First-principles data

Within HSE06@PBE, double perovskite LiSr2ReO6 in Fm-3m, #225 is found to have a calculated smallest direct gap of 3.486 eV. Experiment gives unstrained CdIn2Se4 (β, I-4) a smallest direct gap of 1.49 eV (absorption edge). defect chalcopyrite CdIn2Se4 (+3.6% (100) biaxial strain, out-of-plane dimension fixed) was studied in DFT-PBE, where its calculated smallest direct gap equals 0.877 eV.